DFT results

At the DFT (r2SCAN) level, Ni-site Mg in the Σ5 (310)/[001] symmetric tilt GB of NiAl with the CsCl structure (3.86 at/nm² of solute) (remark: the solute changed the boundary's structure) shows a nearest-neighbour Mg–Ni spacing (minimum) of 2.41 Å, a nearest-neighbour Mg–Al spacing (minimum) of 2.83 Å, a minimum Mg-Mg internuclear distance of 2.86 Å and a normal expansion relative to the clean grain boundary of 0.31 Å.

At the HSE06-D3(BJ)//r2SCAN+rVV10 level, the reaction O-H* + ZrCl4 → O-ZrCl3* + HCl at a full inhibitor layer of (dimethylamino)trimethylsilane (bound by SiMe3(NMe2) + H* → SiC3H9* + C2H7N; 2.8 per nm²), less one molecule per cell, on amorphous SiO₂ surface with an OH density of 4.1 nm⁻² (surface cell area 1.45 nm²) (remark: not checked against measurements; one patch of a glass that a learned potential made; the slab has a lower form) shows an ETS − E(separated reactants) of -0.28 eV, a transition-state energy relative to the adsorbed state of 0.71 eV, an ETS(inhibited) − ETS(uninhibited), each at its best site of 0.44 eV, a reaction energy from the separated reactants to the adsorbed products of -0.59 eV and an overall energy change of reaction from isolated reactants to isolated products of -0.16 eV.

At the DFT-LDA level, polar orthorhombic (space group No. 29) HfO₂ co-substituted with Al (12.5% of cation sites) and Ge (6.25% of cation sites) plus compensating O-site vacancies (3.12% of O sites) (zero external stress, random alloy modelled by one Hf₂₆Al₄Ge₂O₆₂ SQS) (remark: not checked against measurements; the polar phase is strongly distorted) shows a computed Eg (counting any defect levels) of 3.57 eV.

At the PBEsol (partly with r2SCAN force constants) + T-matrix and Boltzmann transport level, a substitutional beryllium impurity at the boron site (Be_B) in c-BN (charge state -1, free-carrier scattering neglected, defect concentration 1 × 10²⁰ cm⁻³) (remark: the same calculation in r2SCAN missed its lab check on dopants that give free carriers; the defect's scattering is probably a little low) shows a LTC at 300 K with the defect modelled solely by changes in interatomic force constants of 724 W/(m K).

At the PBE0-D4//rev-vdW-DF2 level, solid Mo(C4H6F3O)4O (C4H6F3O has SMILES CC(C)([O-])C(F)(F)F) (molecular crystal, space group P-1, hypothetical packing copied from the W analogue) (remark: the same calculation in rev-vdW-DF2 missed its lab check on differences between like compounds) shows a static sublimation energy without vibrational contributions of 99.8 kJ mol⁻¹, a ΔH_subl at T = 298 K of 95.5 kJ mol⁻¹ and a D4 dispersion contribution to the static sublimation energy of 112.1 kJ mol⁻¹.

At the r2SCAN+rVV10 level, a shorted metal-ferroelectric-metal structure of Pca2_1 Hf₀.₅Zr₀.₅O₂(111) with Ru(0001) as top and bottom electrodes (6 cation planes thick, ordered alloy, hcp Ru strained to fit the film, abrupt single-domain model, polarization counted from cubic fluorite, with 1/2 O removed and 1/2 F added for each outermost cation at its top interface, polarized toward the top interface) (remark: not checked against measurements) shows a zero-field out-of-plane polarisation of the structure at the film centre, referenced to the cubic fluorite phase of 33.3 μC/cm², an electric displacement field at the center of the film of 33.6 μC/cm², an out-of-plane strain at the film center relative to bulk with the same in-plane lattice parameters of 0.0 % and a bulk-averaged out-of-plane polar cation–anion offset Δz_bulk of 0.17 Å.

According to PBEsol on r2SCAN geometries, [001](110) slip in IrAl (Pm-3m) (2% biaxial compressive strain in the plane) (remark: not checked against measurements) has an unstable stacking energy, atoms relaxed only perpendicular to the fault plane of 1756 mJ/m².

According to transition-state theory on rev-vdW-DF2//r2SCAN+rVV10, the reaction Si-H* + Ru(EtCp)2 → Si-Ru(EtCp)* + EtCpH (Ru(EtCp)2 = bis(ethylcyclopentadienyl)ruthenium) on 4H-SiC(0001), with one H on each top Si atom (0.98 nm² cell, gas at 10 Pa) (remark: this method missed its lab check on sticking probabilities; a lower path may exist; crowded by its periodic images; on the hexagonally stacked one of this polytype's two terraces; the saddle covers only part of the step; the saddle may be that of another motion) has an Arrhenius Ea of the reaction from the adsorbed state at 250 °C of 3.31 eV and a log10 of the first-order rate constant for reaction of the adsorbed species, in s⁻¹, at 250 °C of -19.2.

According to PBEsol on rescaled r2SCAN geometries, interstitial F in NiSi (Pnma) (most stable site, F taken from HF with release of H2) (remark: not checked against measurements) has a dissolution energy neglecting zero-point vibrations of 3.65 eV and an energy of solution corrected for zero-point vibrations using r2SCAN frequencies of 3.60 eV.

According to DFT-LDA, w-Al₀.₇₅Sc₀.₂₅N:Gd with Gd at 4.17% of cation sites (zero external stress, random alloy modelled by one Al₃₄Sc₁₂Gd₂N₄₈ SQS) (remark: the same calculation in r2SCAN+rVV10 missed its lab check) has a thickness-mode electromechanical coupling coefficient kt² of 18.4 %.

According to r2SCAN+rVV10, a shorted MIM capacitor with W(110) electrodes and a tetragonal (P42/nmc) Hf₀.₅Zr₀.₅O₂(100) dielectric (8 cation planes thick, ordered alloy, clamped to the polar phase's lattice, pseudocubic indices, fourfold axis in the plane along the polar phase's long axis, bcc W strained to fit the film, abrupt single-domain model, at the narrower of its two interfaces) (remark: not checked against measurements) has a vertical distance between the outermost film cations and the electrode's surface plane of 2.67 Å, a buckling Δz of the first electrode plane of 0.25 Å, a net Bader charge on the half of the electrode adjacent to the interface of 1.99 e/nm², a ⟨q_Bader⟩ of the film's outermost O atoms of -1.27 e and a max. height of film O above the film's terminating cation layer of 1.18 Å.

At the ωB97M-V without VV10//ωB97X-D3(BJ) level, gaseous Ta(NH2)3 (name: triamidotantalum) shows a μ_tot of 0.17 D.

According to DD-PBE0 on HSE06 geometries, Mg on In's site next to a vacancy of In in bixbyite In2O3 (Ia-3) (charge 0, spin 1, on the In site with 6 O at a mean 2.18 Å and the In site with 6 O at a mean 2.19 Å, about C1 symmetry) (remark: such values missed their lab check; not corrected for spin contamination) has a spin-spin contribution to the zero-field splitting D of 55336 MHz and a magnitude of the zero-field splitting parameter E (spin-spin contribution only) of 375 MHz.

At the r2SCAN+rVV10//rev-vdW-DF2 level, the reaction Ir(CH2CHCHCH2)Cp(g) + 7/2 H2(g) → Ir(s) + 9/2 C2H4(g) (remark: this method missed its lab check, putting depositions too far uphill) shows an electronic energy change of the reaction, ΔE of -0.88 eV, a ΔG_rxn (200 °C, each gas at 1 bar) of -1.12 eV, a ΔG_rxn (300 °C, each gas at 1 bar) of -1.26 eV and a ΔG_rxn (400 °C, each gas at 1 bar) of -1.39 eV.

According to LAK on r2SCAN geometries, an H atom (neighbours Zn at 1.66 Å (which has 3 O), Zn at 1.75 Å (3 O); nearest O at 2.79 and 2.95 Å) at interstitial H (charge -1; as H on metal; nearest metals Zn at 1.7 Å, Zn at 1.8 Å, Ga at 3.3 Å, In at 3.5 Å and In at 3.6 Å) in InGaZnO₄ in a low-density amorphous state at 5.24 g/cm³ (remark: such values missed their lab check, which had only other elements; a learned potential made the glass; usually not the lowest form at this charge; includes a lasting rearrangement of the glass) has a C_Q (e²qQ/h) of ²H of 0.083 MHz and an electric-field-gradient (EFG) asymmetry η of 0.01.

According to r2SCAN+rVV10//rev-vdW-DF2, the reaction cyclo[CH2CH2CH2CH2CH]* → cyclo[CH2CH2CH2CHCH]* + H* on Si-terminated TiSi(210) (axes b < c < a) (remark: the same calculation in rev-vdW-DF2 missed its lab check) has an intrinsic activation energy of the surface step, from the adsorbed reactant of 0.59 eV.

At the PBE0-D3(BJ)//ωB97X-D3(BJ) level, gaseous HfH3 (name: hafnium trihydride) (remark: not checked against measurements; a ground state's spin is unsure) shows an adiabatic electron affinity Eea of 0.51 eV and an anion vertical electron detachment energy (VEDE) of 0.49 eV.

According to HSE06 ΔSCF on r2SCAN+rVV10 geometries, a Si atom (bonded to 2 Cl, and to 2 Si of the surface) of intact adsorbed SiCl2 on adsorbate-free Si(100) with buckled Si-Si dimers in a p(2×2) arrangement (surface concentration Γ = 0.85 nm⁻²) (remark: its lab check passed, but had no case like this; at best metastable, as a reacted form is lower) has a Si 2p3/2 binding energy (referenced to the vacuum level of the adsorbate-free surface, calibrated to one measured line) of 106.17 eV and a Si 2p3/2 core-level shift with respect to the substrate line of 1.87 eV.

According to RPBE//rev-vdW-DF2, the reaction CH3NH* → CH3N* + H* on Si-terminated NbSi2(10-12) (remark: not checked against measurements) has a reaction energy relative to isolated adsorbed species, without coadsorbate interactions of 0.01 eV.

According to r2SCAN+rVV10, tetragonal (P42/nmc) ZrO2 with Sc on 3.12% of the cation sites and Nb on 3.12% of the cation sites (stress-free, one quasi-random Zr30ScNbO64 cell) has an average Bader charge of Sc of 2.14 e, an average Bader charge of Zr of 2.70 e, an average Bader charge of Nb of 2.85 e and an average Bader charge of O of -1.34 e.

According to ωB97M-V//PBE0-D3(BJ), the gas-phase reaction Ti(iPr)(NMe2)3 → Ti(NMe2)3 + iPr (remark: unsure, as CCSD(T) disagrees) has a bond dissociation enthalpy at 298 K of 224.9 kJ mol⁻¹, a reaction Gibbs energy, ΔrG, at T = 298 K and p = 1 bar of 167 kJ mol⁻¹, a reaction Gibbs energy, ΔrG, at T = 500 K and p = 1 bar of 127 kJ mol⁻¹ and a reaction Gibbs energy, ΔrG, at T = 700 K and p = 1 bar of 89 kJ mol⁻¹.

According to harmonic transition-state theory on optB88-vdW//rev-vdW-DF2, the loss of one H atom from adsorbed CH₃C(CH₂)CH₃ to the W(110) surface, leaving CH₃C(CH)CH₃* and H* (remark: the same calculation in rev-vdW-DF2 missed its lab check on barriers) has a log10(kf/s⁻¹) at 200 °C of 9.5, a log10(kf/s⁻¹) at 300 °C of 10.2, a log10(kf/s⁻¹) at 400 °C of 10.7, a 300 °C reverse rate constant per site at unit coverages, log10(k/s⁻¹) of 5.3 and a log₁₀ of the surface reaction probability per collision from the gas phase at 300 °C of 0.0.

According to r2SCAN+rVV10//rev-vdW-DF2, the bond scission of adsorbed Al(CH₃)Cl that gives AlCl* and CH₃* on the Al-terminated (100) surface of RuAl (remark: the same calculation in rev-vdW-DF2 missed its lab check) has an intrinsic activation energy of the surface step, from the adsorbed reactant of 1.03 eV.

According to LAK on r2SCAN geometries, a Ga atom (bonded to 5 O at 1.87 to 2.25 Å) in gallium zinc oxide (amorphous, 2 Ga per 1 Zn) (undefected host, quenched structure no. 2) (remark: such values missed their lab check; a learned potential made the glass) has a ⁷¹Ga quadrupolar coupling constant C_Q of 10.9 MHz.